DFT results

Calculations on the cubic Ar(100)/cubic CaO(100) heterointerface with r2SCAN+rVV10 with HSE06 band edges yield a VBO (film relative to the substrate) of -6.06 eV and a CBO (film relative to the substrate) of -0.962 eV. With r2SCAN with HSE06 band edges, we obtain for Sn on ZnTe(110) (remark: this method failed a lab check: a barrier's change between two contacts on one III–V crystal; this method failed a lab check: a barrier's change between two nitrides or other such compounds on Si or Ge) a Schottky barrier to the conduction band of 1.13 eV and a Schottky barrier to the valence band of 0.830 eV. Calculations on Cmcm ScGe(111) on I4/mcm Hf2Si(101) with r2SCAN+rVV10 yield a W_sep of 3.41 J/m², a shortest interatomic distance across the interface of 2.58 Å and a contact potential difference V_CPD of 0.720 eV. Calculations on hexagonal Ru(0001) on a rhombohedral NaYS2(0001) substrate with r2SCAN+rVV10 (remark: this method failed a lab check: work of separation) yield a W_sep of 0.463 J/m².